Fe3PdPtNi7 in Pmmm
functional: AM05
magnetic moment: 1.17 Bohr magnetons per atom

SrFeSn$_2$Ge in I4mm, #107
functional: PBEsol+SOC
magnetic moment: 0.26 Bohr magnetons per atom

FePdAs in P4/nmm, #129
functional: revTPSS
magnetic moment: 0.81 Bohr magnetons per atom

Cu$_2$FeSiS$_4$ in Pmn2$_1$, #31, spins 90° spiral
functional: DFT (PBEsol)
magnetic moment: 0.00 Bohr magnetons per atom

HfTaV2O6 in R3, at 15 GPa
functional: DFT (PBEsol)
magnetic moment: 0.10 Bohr magnetons per atom

URhIn in P$\bar{6}$2m, #189, +0.5% biaxial strain in the (0001) plane
functional: DFT (PBEsol)
magnetic moment: 0.61 Bohr magnetons per atom

Ni2Fe2Co2Pd in Cm, R3m order with 0% unlike pairs
functional: WC
magnetic moment: 1.46 Bohr magnetons per atom

O in P42/mnm
functional: HSE06+D3
magnetic moment: 1.00 Bohr magnetons per atom

Pt$_3$Mn$_4$ in R3, #146
functional: DFT (r2SCAN)
remark: not the ground state
magnetic moment: 2.40 Bohr magnetons per atom

Co$_6$PtGe$_4$ in P3m1, #156, -1.5% biaxial strain in the (0001) plane
functional: DFT (r2SCAN)
magnetic moment: 0.60 Bohr magnetons per atom

Sc$_3$CrN$_4$ in P2/c, #13
functional: DFT (PBEsol)
magnetic moment: 0.00 Bohr magnetons per atom

KMnCl3 in Pm-3m, at 1 GPa
functional: hybrid DFT (HSE06)
magnetic moment: 0.00 Bohr magnetons per atom